1. La₄PdCu₂Si₃HCl (R3m, rhombohedral): r²SCAN cell volume per atom 21.2 A^3/atom
2. K₂MgAuAs (P6₃/mmc, hexagonal): r²SCAN cell volume per atom 31.9 A^3/atom
3. RbNaNi₂Rh₂AlSi₃ (P4mm, tetragonal): r2SCAN+rVV10 cell volume per atom 18.2 A^3/atom
4. Mg₂Sc₄Te₇Se (R3m, rhombohedral), spin-restricted: r2SCAN+rVV10 cell volume per atom 30.4 A^3/atom
5. Y₂BiGaO₇ (Imma, orthorhombic): r²SCAN cell volume per atom 12.6 A^3/atom
6. Bi8Ge3O18 (P1): r²SCAN cell volume per atom 16.0 A^3/atom
7. LiTa2N3 (Pmmn): r²SCAN cell volume per atom 10.1 A^3/atom
8. Ge₃B₇As₃N₇ (P3̄, trigonal): r²SCAN cell volume per atom 14.7 A^3/atom
9. SrMgSi (P4/nmm, tetragonal): vdW-DF-cx cell volume per atom 25.4 A^3/atom
10. KZnHTe (P2₁/m, monoclinic): r2SCAN+rVV10 cell volume per atom 27.2 A^3/atom
11. PdHf₁₅O₃₂ (P1, triclinic): r²SCAN cell volume per atom 11.5 A^3/atom
12. Mn4Rh3Te4 (P-43m): r²SCAN cell volume per atom 20.4 A^3/atom